compound, system, theory, remark, result
polar Pca2₁ phase of ZrO₂ with 12.5 cat.% Gd and 12.5 cat.% Ta, "relaxed lattice parameters and positions (zero stress), one Zr₂₄Gd₄Ta₄O₆₄ SQS, no configurational averaging", r²SCAN, not checked against measurements, lattice constant a 5.309 Å; lattice constant b 5.099 Å; lattice constant c 5.127 Å
amorphous SiO2 with 4.1 OH per nm², "reaction C4H12NSi* + H2 → C4H13NSi + H* at a full inhibitor layer of bis(dimethylamino)dimethylsilane (bound by SiMe2(NMe2)2 + H* → SiC4H12N* + C2H7N; 2.1 per nm²), 1.45 nm² cell, gas at 10 Pa", transition-state theory on r2SCAN+rVV10, this method missed its lab check on layers' densities and losses; one patch of a glass that a learned potential made; the slab has a lower form, log10 of the rate constant of desorption of the gaseous product in s⁻¹ (250 °C) 11.6; log10 of the reaction probability per collision (250 °C) -27.2